Calculated properties

protolytic elimination of HCl from W(CH3O)2Cl3 + CH3OH to form W(CH3O)3Cl2 in the gas phase | PBE0-D3(BJ) on a saddle from the learned potential OrbMol-v2 (remark: not checked against measurements; DFT didn't confirm this saddle; strong spin-orbit coupling is left out) | E_elec(TS) − E_elec(separated reactants) on the doublet surface: -9.0 kJ mol⁻¹